With r2SCAN+rVV10, we obtain for acetylacetone (enol) adsorbed on 4H-SiC(0001), with one H on each top Si atom (molecularly adsorbed at 1.02 per nm²) a shortest nonbonded distance from adsorbate H to surface H of 2.40 Å.
Calculations on iridium cluster (n = 3) on a bare alpha-phase MoO3(010) substrate (best structure from the search, no reaction with the substrate) with rev-vdW-DF2 (remark: the same calculation in r2SCAN+rVV10 missed its lab check; an atom lies within the surface) yield an energy to detach one atom as an isolated adatom of 0.70 eV.
Calculations on WOF4 + H2 → WH(OH)F4 (addition, gas phase) with r2SCAN-D4//ωB97X-D3(BJ) (remark: not checked against measurements) yield an activation enthalpy at 298 K (from separated reactants, singlet path) of 181.2 kJ/mol.
Calculations on polar o-Hf0.5Zr0.5O2 with 9.38% of the cations replaced by Pb and 4.69% of the O sites left vacant as compensation (stress-free, single Zr15Hf14Pb3O61 special quasirandom structure, collective polarization reversal through the Pbcm intermediate with oxygen crossing the cation planes) with DFT (PBEsol) (remark: not checked against measurements) yield a switching barrier of 116.2 meV per formula unit, an energy of the reversed state relative to the start, with the dopants left in place of 1.9 meV per formula unit and a spontaneous polarization (half the charge switched along c) of 62.1 μC/cm².